According to r2SCAN, the (110) surface of Mn2P (Fm-3m) has a work function φ of 4.3 eV.
According to r2SCAN+U, MnRhZrO5 (Cc) has a largest local moment of 3.35 Bohr magnetons, a J_s of 0.00 T and an energy of the lowest non-ferromagnetic order relative to the ferromagnetic state of -1 meV per magnetic atom.
According to LDA, Ta2NiH3 (Cc) (compare: mixture) has a LDA equilibrium volume of 8.50 Å3/atom and an energy of formation ΔE_f (DFT-LDA) of -0.330 eV atom⁻¹.
According to r2SCAN+rVV10, SrAu4S3 (P21/m) has a cell volume per atom of 23 Å3/atom.
According to r2SCAN, BaC2 (Cmmm) has an electronic dielectric permittivity ε_el (r2SCAN meta-GGA) of 4.26.
At the r2SCAN level, RhHfO2(BO3) (Cc) shows a cell volume per atom of 10 Å3/atom.
According to r2SCAN, Ta7Si2N10 (P63/mmc) has a heat of formation of -1.3 eV atom⁻¹.
At the r2SCAN+U level, CoWBO6 (P321) shows a heat of formation of -1.9 eV atom⁻¹.
At the HSE06 level, ThNI (R-3m) shows a theoretical energy band gap of 2.8 eV.
At the r2SCAN level, Zr2C (P-3m1) shows a largest local moment of 0.08 Bohr magnetons, a J_s of 0.00 T, a magnitude of the spin polarization at the Fermi level of 0.00 % and an energy of the lowest non-ferromagnetic order relative to the ferromagnetic state of -13.1 meV per magnetic atom.
According to r2SCAN+rVV10, Bi2PdHfSe6 (P-1) has a cell volume per atom of 27 Å3/atom.
At the r2SCAN level, NaSbO3 (Pm-3m) shows a heat of formation of -1.7 eV atom⁻¹.